Simulation summary

hexagonal Zr (space group P6_3/mmc), vacancy-assisted Ge migration, replacing zirconium, with a zirconium-site vacancy as its partner / optB86b-vdW on r2SCAN geometries (remark: the same calculation in r2SCAN missed its lab check on differences between solutes) / activation energy for diffusion including vacancy formation, thermal equilibrium vacancies: 3.04 eV / activation energy for diffusion with a frozen-in vacancy concentration: 0.87 eV